Computed values

Crystal; Symmetry; Method; Result
tricopper silicide; Pmmm; DFT-r2SCAN; "number of 3d electrons per copper atom in filled states 9.7; occupied Cu 3d band center relative to the Fermi level -3.56 eV; number of 3p electrons per silicon atom in filled states 3.2; occupied Si 3p band center relative to the Fermi level -4.87 eV"
In4PdCa5; P4/mmm; DFT-r2SCAN; "number of 4d electrons per palladium atom in filled states 9.7; occupied Pd 4d band center relative to the Fermi level -2.65 eV; number of 5s electrons per indium atom in filled states 1.6; occupied In 5s band center relative to the Fermi level -5.29 eV; number of 5p electrons per indium atom in filled states 2.7; occupied In 5p band center relative to the Fermi level -1.59 eV"
In2Ag5Ba; Immm; DFT-r2SCAN; "main component Vzz of the EFG tensor at Ba -5.52 ×10²¹ V/m²; asymmetry parameter of the electric field gradient at Ba 0.31; Ba quadrupolar coupling constant CQ (absolute value) 31.5 MHz; highest-frequency Ba NQR line 16.0 MHz; main component Vzz of the EFG tensor at In -12.0 ×10²¹ V/m²; asymmetry parameter of the electric field gradient at In 0.47"
VSnMgCl6; P-31c; r²SCAN+U; "calculated minimum vertical gap between the valence and conduction bands 2.69 eV; calculated E_gap with SO coupling 2.48 eV"
Ba2Ru2Ge2N; C2/m; DFT-r2SCAN; "main component Vzz of the EFG tensor at N -2.80 ×10²¹ V/m²; asymmetry parameter of the electric field gradient at N 0.48; N quadrupolar coupling constant CQ (absolute value) 1.38 MHz; highest-frequency N NQR line 1.20 MHz"
C16H8Cl2N6NiO4; P-1; r²SCAN+rVV10; "m(Ni) 1.59 μ_B; m(Cl) 0.11 μ_B"
Ni4Mg8Y; I4/mmm; DFT-r2SCAN; "C_abs/V of a small sphere in water (400–700 nm) 17 μm²/μm³; C_abs/V of a small sphere in water (700–1350 nm) 5.2 μm²/μm³"
Fe3NiAl4; P4/mmm; DFT-r2SCAN; "spontaneous magnetization 0.26 T; Fermi-level spin polarization 6 %"